{"formula": "isolated neutral In–I diatomic system", "case": "lowest electronic state found, relative to the separate atoms", "xc": "scalar-relativistic CCSD(T)", "remark": "not checked against measurements", "interaction energy at a separation of 0.8 Å [eV]": 748.6, "interaction energy at a separation of 0.9 Å [eV]": 478.1, "interaction energy at a separation of 1 Å [eV]": 302.8, "interaction energy at a separation of 1.1 Å [eV]": 193.1, "interaction energy at a separation of 1.2 Å [eV]": 124.9, "interaction energy at a separation of 1.3 Å [eV]": 82.03}
{"formula": "an isolated pair of neutral F and Fe atoms", "case": "lowest electronic state found, relative to the separate atoms", "xc": "scalar-relativistic Hartree-Fock", "remark": "not checked against measurements", "interaction energy at a separation of 0.4 Å [eV]": 945.4, "interaction energy at a separation of 0.45 Å [eV]": 655.5, "interaction energy at a separation of 0.5 Å [eV]": 461.4, "interaction energy at a separation of 0.6 Å [eV]": 242.1, "interaction energy at a separation of 0.7 Å [eV]": 138.0, "interaction energy at a separation of 0.8 Å [eV]": 84.75}
{"formula": "isolated neutral Xe–Hg diatomic system", "case": "lowest electronic state found, relative to the separate atoms", "xc": "scalar-relativistic LDA", "remark": "not checked against measurements", "interaction energy at a separation of 1.5 Å [eV]": 46.17, "interaction energy at a separation of 1.6 Å [eV]": 31.73, "interaction energy at a separation of 1.8 Å [eV]": 15.34, "interaction energy at a separation of 2 Å [eV]": 7.614, "interaction energy at a separation of 2.2 Å [eV]": 3.845, "interaction energy at a separation of 2.4 Å [eV]": 1.935}
{"formula": "isolated neutral P–Au diatomic system", "case": "lowest electronic state found, relative to the separate atoms", "xc": "scalar-relativistic LDA", "remark": "not checked against measurements", "interaction energy at a separation of 0.6 Å [eV]": 929.4, "interaction energy at a separation of 0.7 Å [eV]": 551.6, "interaction energy at a separation of 0.8 Å [eV]": 338.8, "interaction energy at a separation of 0.9 Å [eV]": 207.8, "interaction energy at a separation of 1 Å [eV]": 127.3, "interaction energy at a separation of 1.1 Å [eV]": 77.88}
{"formula": "isolated neutral He–Os diatomic system", "case": "lowest electronic state found, relative to the separate atoms", "xc": "scalar-relativistic Hartree-Fock", "remark": "not checked against measurements; lacks spin-orbit coupling, which matters here", "interaction energy at a separation of 1.2 Å [eV]": 8.140, "interaction energy at a separation of 1.3 Å [eV]": 5.532, "interaction energy at a separation of 1.4 Å [eV]": 4.012, "interaction energy at a separation of 1.5 Å [eV]": 3.148, "interaction energy at a separation of 1.6 Å [eV]": 2.478, "interaction energy at a separation of 1.8 Å [eV]": 1.546}
{"formula": "an isolated pair of neutral S and Hf atoms", "case": "lowest electronic state found, relative to the separate atoms", "xc": "scalar-relativistic CCSD(T)", "remark": "not checked against measurements; lacks spin-orbit coupling, which matters here", "interaction energy at a separation of 0.9 Å [eV]": 197.3, "interaction energy at a separation of 1.2 Å [eV]": 50.76, "interaction energy at a separation of 1.3 Å [eV]": 32.31, "interaction energy at a separation of 1.4 Å [eV]": 19.02, "interaction energy at a separation of 1.5 Å [eV]": 9.965, "interaction energy at a separation of 1.6 Å [eV]": 3.809}
{"formula": "isolated neutral B–As diatomic system", "case": "lowest electronic state found, relative to the separate atoms", "xc": "scalar-relativistic r2SCAN", "remark": "not checked against measurements", "interaction energy at a separation of 1.4 Å [eV]": 0.938, "interaction energy at a separation of 1.5 Å [eV]": -0.989, "interaction energy at a separation of 1.6 Å [eV]": -2.241}
{"formula": "isolated B⁰–B⁰ atom pair", "case": "lowest electronic state found, relative to the separate atoms", "xc": "scalar-relativistic CCSD(T)", "remark": "not checked against measurements", "interaction energy at a separation of 0.25 Å [eV]": 445.7, "interaction energy at a separation of 0.3 Å [eV]": 298.5, "interaction energy at a separation of 0.35 Å [eV]": 207.2, "interaction energy at a separation of 0.4 Å [eV]": 148.8, "interaction energy at a separation of 0.45 Å [eV]": 110.4, "interaction energy at a separation of 0.5 Å [eV]": 84.41}